HSE06 on r2SCAN geometries gives a Ga atom (bonded to 5 O at 1.80 to 2.15 Å) in amorphous InGaZnO4 (cooled at 3 K/ps) (defect-free, quenched sample 2) (remark: such values missed their lab check; a learned potential made the glass) a quadrupole coupling C_Q of ⁷¹Ga of 13.9 MHz.